MgO (magnesium monoxide), point defect Cl_O, charge +1; PBEsol; distance from Cl to Mg (the 6 nearest Mg) 2.30 Å; stretching force constant between Cl and Mg (the 6 nearest Mg) 5.9 eV/Å²